Simulation summary

CaSr4Te5 in I4/mmm, no. 139; r2SCAN; volume 36.7 Å³ per atom
Zn3Cd3S2Se4 in Pm, no. 6, point defect H_i (q = 0), 24-atom supercell, referenced to the pure elements; r2SCAN; defect formation energy 2.35 eV
ZnRhIrTa in I-4m2, no. 119; r2SCAN; density of states within about 0.4 eV of the Fermi level 0.282 states/eV per atom
CuTiHf in P4/nmm, no. 129; PBEsol; volume 16.4 Å³ per atom
Ag3Pd2Mg3 in P-62m, no. 189; LDA; density of states within about 0.4 eV of the Fermi level 0.325 states/eV per atom
KNaZnCdBiSb in Cm; r2SCAN; density of states within about 0.4 eV of the Fermi level 0.065 states/eV per atom; energy of mixing from KNaCd2BiSb and KNaZn2BiSb in the P3m1 structure 26.50 meV/atom
Sr3BaO8 in Immm, no. 71; RPA@r2SCAN; energy of formation -2.13 eV per atom
Ga4AsP2Bi in P-42m, no. 111; PBEsol+D3; energy of mixing from Ga4As3Bi and Ga4P3Bi in the P-43m structure 2.415 meV/atom
MnTiSb in P4/nmm, no. 129; PET-OMat-S (machine-learned potential); volume 17.4 Å³ per atom
Hg3Tl2Se4 in C2/c, no. 15, point defect S_Se (site 1 of 2), on 1 of 16 sublattice sites; SG4 (remark: doubtful: it includes the strain energy of another functional's geometry); substitution energy 0.12 eV
Pd2SrGe2 in I4/mmm, no. 139, point defect Ta_Sr, on 1 of 5 sublattice sites; r2SCAN; density of states within about 0.4 eV of the Fermi level 0.504 states/eV per atom
GaIn7Se5S3 in P3m1, no. 156; r2SCAN+D3(BJ); energy of formation -0.68 eV per atom
CuLaS2 in P21/c, no. 14, point defect As_S (3-fold site), on 1 of 16 sublattice sites; PBEsol (remark: doubtful); substitution energy 2.02 eV
VSi2O6 in C2/c, (001) surface, 5.0 Å film; r2SCAN+rVV10; largest spin moment on one atom 0.826 μB
ZrP2S6 in P42/m, no. 84, point defect Pb_P, on 1 of 8 sublattice sites; HSE06 (remark: doubtful: it includes the strain energy of another functional's geometry); substitution energy 2.88 eV
WNi8 in I4/mmm, (001) surface, 3.5 Å film; WC; density of states within about 0.2 eV of the Fermi level 1.655 states/eV per atom
PuCl3 in P63/m, no. 176, point defect Ca_Pu, on 1 of 6 sublattice sites; N12 (remark: doubtful); density of states within about 0.4 eV of the Fermi level 1.052 states/eV per atom; spin polarisation near the Fermi level 100 %
Ti2NbTa2C5 in R-3m, W substituting for Ti, 1 in 8; HSE06 (remark: doubtful: it includes the strain energy of another functional's geometry); substitution energy 2.10 eV
LaYSeS in R3m, Sc substituting for Y, 1 in 7; r2SCAN; density of states within about 0.4 eV of the Fermi level 0.447 states/eV per atom
(001) FeTlBr3 surface in Pnma, no. 62, 7.5 Å thick layer; r2SCAN+rVV10 (remark: doubtful: it includes the strain energy of another functional's geometry); surface energy 0.22 J/m²
Ni3Ru4Mo in Pmm2, no. 25; r2SCAN+rVV10; density of states within about 0.4 eV of the Fermi level 1.103 states/eV per atom
CuRh2 in P-3m1, no. 164, point defect Co_Cu, on 1 of 9 sublattice sites; HSE06; largest spin moment on one atom 2.589 μB
(110) Ru5ZrSc4 surface in P4/mmm, no. 123, 9.0 Å thick layer; PBEsol; density of states within about 0.2 eV of the Fermi level 1.006 states/eV per atom
(100) In2ZnAg4 surface in C2/m, no. 12, 17.4 Å thick layer; PBEsol; density of states within about 0.2 eV of the Fermi level 0.292 states/eV per atom